scalar-relativistic Hartree-Fock predicts that an isolated pair of neutral Co and Rb atoms (lowest electronic state found, relative to the separate atoms) (remark: not checked against measurements) has an E_int at R = 1.2 Å of 49.05 eV, an E_int at R = 1.3 Å of 33.84 eV, an E_int at R = 1.4 Å of 23.64 eV, an E_int at R = 1.5 Å of 17.06 eV, an E_int at R = 1.6 Å of 12.61 eV and an E_int at R = 1.8 Å of 7.354 eV.

scalar-relativistic r2SCAN predicts that the Ru + Pb system (two neutral atoms in free space) (lowest electronic state found, relative to the separate atoms) (remark: not checked against measurements) has an E_int at R = 0.4 Å of 8108.7 eV, an E_int at R = 0.45 Å of 5662.0 eV, an E_int at R = 0.5 Å of 4071.8 eV, an E_int at R = 0.6 Å of 2261.0 eV, an E_int at R = 0.7 Å of 1309.6 eV and an E_int at R = 0.8 Å of 773.7 eV.

scalar-relativistic ωB97M-V gives the S + K system (two neutral atoms in free space) (lowest electronic state found, relative to the separate atoms) (remark: not checked against measurements) an E_int at R = 1 Å of 83.73 eV, an E_int at R = 1.1 Å of 53.47 eV, an E_int at R = 1.2 Å of 34.69 eV, an E_int at R = 1.3 Å of 23.06 eV, an E_int at R = 1.4 Å of 15.80 eV and an E_int at R = 1.5 Å of 10.91 eV.

scalar-relativistic ωB97M-V predicts that the O + Tl system (two neutral atoms in free space) (lowest electronic state found, relative to the separate atoms) (remark: not checked against measurements) has an E_int at R = 0.2 Å of 10153.2 eV, an E_int at R = 0.25 Å of 6307.8 eV, an E_int at R = 0.3 Å of 4079.5 eV, an E_int at R = 0.35 Å of 2746.1 eV, an E_int at R = 0.4 Å of 1922.5 eV and an E_int at R = 0.45 Å of 1385.0 eV.